Task: estimate the r2SCAN result for Ca6VO8 (Fm-3m, No. 225).
Answer: volume 13.8 Å³ per atom

Task: estimate the r2SCAN result for Sm2PtO4 (Cmce, No. 64) (remark: 4f levels left out).
Answer: calculated direct band gap 1.07 eV

Q: What does r2SCAN give for TiGeSi (Cmcm)?
A: The modulus of elasticity in shear is 95 GPa and the Young's modulus (Y) is 227 GPa.

Task: estimate the r2SCAN, against HSE06's band edges result for bismuth substituting for germanium in CdZnGe2P4 (I-4, No. 82).
Answer: donor level below the CBM 1.00 eV, EA − EV 1.38 eV and min(ET − EV, EC − ET) for the deepest defect level 0.84 eV

Q: What does the study of adsorption in HSE06 (starting from r2SCAN's structures) give for the (001) surface of NaRh4As3 (P4/mmm)?
A: The H adsorption energy (HSE06) is 0.16 eV, the CO adsorption energy (HSE06) is -0.16 eV and the atomic hydrogen adsorption energy minus CO adsorption energy with the HSE06 hybrid functional is 0.32 eV.

Q: What does HSE06 give for Mg2As2O7 (C2, No. 5)?
A: The calculated Eg is 5.52 eV.

Q: What does r2SCAN give for Pt2MnSi (Pnma, No. 62)?
A: The calculated Eg is 0.00 eV.

Q: What does r2SCAN give for a neutral nitrogen vacancy in Ba3Fe3N5 (P-1, No. 2) (nitrogen-rich environment)?
A: The defect formation energy is 0.39 eV.

Q: What does r2SCAN give for the Ac4InTe3(201) surface (Cmmm, No. 65)?
A: The specific surface energy is 0.48 J/m^2.

Task: estimate the RPBE result for the MnP-type CrP(101) surface (remark: on (101), nearest to Cr and P).
Answer: dissociative adsorption barrier of gas-phase CO (RPBE) 1.16 eV, dissociation barrier of adsorbed CO (RPBE) 2.58 eV and DFT-RPBE transition state energy for dissociative chemisorption of CO 1.16 eV

Task: estimate the r2SCAN result for the Hf3Al(0001) surface (P6_3/mmc, No. 194).
Answer: workfunction 4.19 eV

Q: What does HSE06+D3 give for RbTaSBr4 (C2, No. 5)?
A: The net magnetic moment μ is 0.00 μ_B/atom.